compound  symmetry  system  functional  remark  result
Mg2CdO3  P-3m1  -  HSE06  -  calculated E_g (direct) 3.794 eV
tetragonal CuNiN  P4/nmm, No. 129  under an applied pressure of 12 GPa  PBEsol  -  mean atomic volume 9 Å³/atom
tetragonal K₂SeCl₄  I4/mmm, No. 139  -  WC  -  formation energy from the elements -1.3 eV per atom
tetragonal PdZrGe₂  P4/nmm, No. 129  -  HSE06  -  incompressibility 128 GPa
CaClI  C2/m  -  SevenNet-l3i5+D3(BJ) (machine-learned potential)  without LO-TO splitting  highest-frequency Γ mode without LO–TO splitting 229 cm-1
cubic TiAg₃LiSe₄  P-43m, No. 215  -  PBEsol+U  -  ⟨ε_∞⟩ 6.933; n_avg (long-wavelength limit, mean over directions) 2.633; extraordinary minus ordinary refractive index 0.000
tetragonal Al₄Ti₂Hf  I4/mmm, No. 139  -  HSE06  -  mean atomic volume 17 Å³/atom
SrZn5  P6/mmm  -  LDA  -  density of states N(E) averaged over approximately E_F ± 0.2 eV 0.333 states/eV per atom